- Ta2Se5 (P21/m): r2SCAN+rVV10 calculated density 7.99 g cm⁻³, energy relative to competing phases 24 meV per atom, cohesive energy per atom 5.13 eV/atom, DOS at E_F 0.17 per eV per atom